Computed values

NiMn(CO3)2 [R-3], transition: Curie by r²SCAN+U fit to orders, mean field → mean-field Curie temperature by the fit to orders 41 K
FeCdF$_6$ [C2], transition: Curie by r²SCAN+U fit to orders, mean field → mean-field Curie temperature by the fit to orders 36 K
CrMnTe$_2$I [Pnma], transition: Curie by r²SCAN+rVV10 fit to orders, mean field → mean-field Curie temperature by the fit to orders 480 K
CrCo$_2$LiO$_4$ [P2/m], transition: Curie by r²SCAN+U fit to orders, mean field → mean-field Curie temperature by the fit to orders 213 K
orthorhombic TiYO$_3$, transition: Curie by r²SCAN+U+rVV10 fit to orders → mean-field Curie temperature by the fit to orders 77 K, Curie-Weiss temperature by the fit to orders 77 K, magnon bandwidth by the fit to orders 76 meV, spin-wave stiffness by the fit to orders 99 meV Å² [experimental value: Curie-Weiss temperature 33 K (magnetic susceptibility)]
V$_3$O$_2$F$_4$ [P4$_1$2$_1$2], transition: Curie by r²SCAN+rVV10 fit to orders → mean-field Curie temperature by the fit to orders 773 K, Curie-Weiss temperature by the fit to orders 772 K, magnon bandwidth by the fit to orders 286 meV, spin-wave stiffness by the fit to orders 197 meV Å²
YCrO4 [I41/amd] by r²SCAN+U fit to orders, mean field → mean-field Curie temperature by the fit to orders 60 K
V$_4$KO$_8$ [C2/m], transition: Curie by r²SCAN+U fit to orders → mean-field Curie temperature by the fit to orders 224 K, Curie-Weiss temperature by the fit to orders 192 K, magnon bandwidth by the fit to orders 179 meV, spin-wave stiffness by the fit to orders 94 meV Å² [experimental value: V4KO8 (I4/m): Curie-Weiss temperature -290 K (metallic state)]
MgFeO2 [I41/a], transition: Curie by r²SCAN+U fit to orders → mean-field Curie temperature by the fit to orders 99 K, Curie-Weiss temperature by the fit to orders 99 K, magnon bandwidth by the fit to orders 35 meV
MnAs$_2$O$_5$ [P1], transition: Curie by r²SCAN+U fit to orders, mean field → mean-field Curie temperature by the fit to orders 230 K
Cr$_5$KSe$_8$ [C2/m] by r²SCAN fit to orders, mean field → mean-field Curie temperature by the fit to orders 267 K
VTiF$_6$ [R-3] by r²SCAN+U fit to orders, mean field → mean-field Curie temperature by the fit to orders 89 K
VCrLiSe$_3$ [R-3], transition: Curie by r²SCAN+rVV10 fit to orders, mean field → mean-field Curie temperature by the fit to orders 308 K
MnLi$_4$O$_4$F [I-4], transition: Curie by r²SCAN+rVV10 fit to orders, mean field → mean-field Curie temperature by the fit to orders 17 K
VTiO$_4$ [C222$_1$] by r²SCAN+U fit to orders, mean field → mean-field Curie temperature by the fit to orders 81 K
NiF3 [R-3], transition: Curie by r²SCAN+U fit to orders, mean field → mean-field Curie temperature by the fit to orders 98 K